First-principles data

r2SCAN run on orthorhombic NaRhPb₂ (#63), (021) slab finished: γ_surf = 0.59 J/m2
r2SCAN run on gamma-CuI (F-43m), (100) surface, another cut (remark: may be polar) finished: γ_surf = 0.97 J/m2
r2SCAN run on high-temperature monoclinic bismuth phosphate finished: theoretical density = 6.19 g cm⁻³, formation energy with respect to competing phases = -90 meV per atom, E_coh = 4.93 eV per atom [experimental value: density = 6.323 g/cm³]
r2SCAN run on PbHg2O4 (C2/m) finished: net spin moment = 0.00 μB/atom
PBEsol+DMFT at 600 K with a fixed double counting, paramagnetic run on orthorhombic Y₃Ni₂Ga₇ (#65) finished: DMFT bandgap E_g in the PM phase = 0.0 eV, m*/m_band (DMFT) = 1.06, Sommerfeld parameter γ per f.u. in dynamical mean-field theory (DMFT) = 14.7 mJ/(mol K²), largest single-axis instantaneous local moment from dynamical mean-field theory = 1.00 μB, largest PM-state long-lived site magnetic moment along one axis calculated with DMFT = 0.05 μB
r2SCAN+rVV10 run on Ho3ScO6 (Ia-3), (111) surface finished: γ_surf = 1.28 J/m2
PBEsol+DMFT at 600 K with a fixed double counting, paramagnetic run on monoclinic Ho₃Fe₂Ge₄ (#12) (remark: 4f levels left out; 4f moments left out) finished: DMFT bandgap E_g in the PM phase = 0.0 eV, m*/m_band (DMFT) = 1.60, Sommerfeld parameter γ per f.u. in dynamical mean-field theory (DMFT) = 23.4 mJ/(mol K²), largest single-axis instantaneous local moment from dynamical mean-field theory = 1.96 μB, largest PM-state long-lived site magnetic moment along one axis calculated with DMFT = 0.80 μB
r2SCAN+U run on triclinic Ra₂Cu₂VF₁₂ (#2) finished: theoretical density = 5.95 g cm⁻³, formation energy with respect to competing phases = 2 meV per atom
r2SCAN run on monoclinic Hf₈C₃N₄ (#12) finished: average volume per atom = 12.7 A^3/atom
r2SCAN+U run on trigonal K₃V₃O₈ (#164) finished: calculated bandgap = 1.42 eV
derived from VASP (r2SCAN) and from the RPA on formation and cohesion (on r2SCAN's orbitals) run on RuN (F-43m) finished: RPA formation energy minus that of the density functional = 0.26 eV per atom
HSE06 run on orthorhombic calcium hydrosulfide (Ca(SH)₂) (#58) finished: calculated E_g (direct) = 4.47 eV
r2SCAN run on cubic Hf₂TcCo (#225), (110) slab finished: WF = 4.41 eV
r2SCAN run on Bi14CrO24 (P1) finished: theoretical density = 8.53 g cm⁻³, formation energy with respect to competing phases = -2 meV per atom, E_coh = 4.03 eV per atom
r2SCAN run on trigonal MgAl₂Ge₂ (#164) finished: theoretical density = 3.78 g cm⁻³, formation energy with respect to competing phases = -25 meV per atom, E_coh = 3.46 eV per atom, total density of states (TDOS) at E_F = 0.09 per eV per atom
r2SCANh run on monoclinic Ga₂Si₂O₇ (#14) finished: calculated E_g (direct) = 5.68 eV, calculated band-gap energy (incl. SOC) = 5.65 eV, theoretical density = 4.272 g cm⁻³, formation energy with respect to competing phases = 31 meV per atom